Calculated properties

Task: estimate the SevenNet-0+D3(BJ) (machine-learned potential) result for a substitutional zinc impurity at the aluminum site (5-fold site) in andalusite (Al2SiO5) (1 out of 8).
Answer: substitution energy 5.82 eV